Calculations on Sc5Pb4 (C2/m) with rVV10 (remark: doubtful: it includes the strain energy of another functional's geometry) yield a formation energy of -0.31 eV per atom.

Calculations on ZrNi5Ag2 (I4/mmm) with DFT (PBEsol) yield a volume of 13.0 Å³ per atom.

Calculations on YPd5Se (P4/mmm) (uniaxial strain ε = +3% along [001]) with HSE06 hybrid DFT yield a calculated band gap of 0.00 eV.

Calculations on Cu2InBi2 (P21/m) with PET-OMat-S (machine-learned potential) yield a shear modulus (Hill average) of 11.14 GPa, a Young's modulus (Hill average) of 31.27 GPa, a Poisson's ratio (Hill average) of 0.404, a longitudinal speed of sound in a polycrystal of 2.720 km/s, a transverse speed of sound in a polycrystal of 1.091 km/s and an elastic Debye temperature of 128.6 K.

Calculations on TiWRu3Co2Ni (I212121) (at 4 GPa) with r2SCAN meta-GGA yield a lattice constant a of 5.225 Å, a lattice constant b of 5.226 Å, a lattice constant c of 14.75 Å, a density of 11.73 g/cm³, a mean distance to the nearest neighbour of 2.556 Å and a shortest distance from Ru to its first shell of neighbours of 2.562 Å.

With HSE12s, we obtain for AuZn5Ga4 (R-3m) a density of states within about 0.2 eV of the Fermi level of 0.249 states/eV per atom.

With RPA@r2SCAN, we obtain for Zn4C (Pm-3m) (remark: doubtful: it includes the strain energy of another functional's geometry) a formation energy of 0.57 eV per atom.

With DFT-LDA, we obtain for SbH4Br (P4/nmm) a hole mass (harmonic mean over directions) of 0.763 m_e.

With HSE06+D3, we obtain for Xe (P63/mmc) (pressure: 1.5 GPa) a mean electron effective mass of 0.35 electron masses.

Calculations on W5Mo7 (P2/m) (-1% biaxial strain in the (001) plane) with r2SCAN meta-GGA yield an energy relative to the unstrained cell of 5.034 meV/atom and a mean in-plane stress, positive in tension of -5.005 GPa.

Calculations on PdAs2F12 (P-1) with rev-vdW-DF2 yield a volume of 13.7 Å³ per atom.

With r2SCAN meta-GGA, we obtain for ScCuTe2 (R-3m) a bulk modulus of 62 GPa.